amorphous Sb40S50Te10 was studied in r²SCAN+rVV10 (remark: a learned potential made the glass), where its specific mass equals 4.43 g/cc.